Crystal	Symmetry	System	Functional	Result
MgZrZn	P4/nmm	-	BEEF-vdW	volume per atom 20.0 Å³/atom
intermetallic Ni$_2$Pt$_7$	Fmmm, #69	-	GGA-PBEsol	lowest optical-branch frequency at the BZ center (negative for an imaginary mode) 86.30 1/cm
scandium rhenium platinum silicide Sc$_2$RePt$_3$Si$_4$	P$\bar{4}$m2, #115	-	HSE	average DOS within approximately ±0.2 eV of the Fermi level 0.293 states/eV per atom
Mg$_2$Hf$_2$SbAs	Cmcm, #63	-1% isotropic strain within the (001) plane	r²SCAN	largest Mg–ligand distance in the first coordination shell 3.238 Å; lattice strain Δd/d$_0$ of the (001) planes 0.424 %